First-principles data

formula & case & functional & remark & change in energy [meV/Å²] \\
\hline
GaSe-like AlSe monolayer supported on a polar α-In₂Se₃-like Ga₂Se₃ monolayer & 1×1 on 1×1 cells, the polar layer strained to fit, as the polar layer's dipole switches from away from GaSe-type AlSe to toward it & optB86b-vdW & not checked against measurements; sensitive to the choice of valence shells & 0.79 \\